DFT results

Crystal	Symmetry	Functional	Elastic shear modulus [GPa]	E [GPa]	Poisson's ratio	Density [g cm⁻³]	Hydrostatic bulk modulus [GPa]	Universal anisotropy index A^U
ordered AgGa0.5Al0.5Te2	I-4, no. 82	r2SCAN+rVV10	17.2	46.2	0.34	5.66	49.6	0.82
neodymium nickel oxide (Nd2NiO4)	I4/mmm, no. 139	r2SCAN+U	82.9	214	0.29	7.56	169	0.50